Computed values

Compound & Symmetry & System & Functional & Result \\
\hline
tetragonal CoNbGe$_2$ & P4/nmm & neutral germanium antisite on the cobalt site, 32-atom simulation cell & DFT (r2SCAN) & mean outward shift of the defect site's first shell of neighbours 0.027 Å; largest shift of a host atom 0.221 Å \\
tetragonal BiSeO & I4/mmm & substitutional arsenic on the selenium site, site fraction 1/10 & hybrid DFT (HSE06) & calculated widest gap near the Fermi level 0.484 eV; calculated gap between filled and empty levels 0.000 eV; net spin moment of the cell 1 μB; largest spin moment on one atom 0.207 μB \\